Simulation summary

Crystal & Space group & System & Theory & Remark & ΔBE(Mg 2p) vs. defect-free bulk [eV] \\
\hline
cubic MgO (magnesium oxide) & Fm$\bar{3}$m & germanium on the magnesium site, charge 0, atom: Mg with 6 O at 2.01 to 2.11 Å, 4.3 Å from the defect & PBEsol ΔSCF on r2SCAN geometries & such values missed their lab check, which had only other elements; the frozen core may make Mg's shifts 10 to 20% too large & -0.22 \\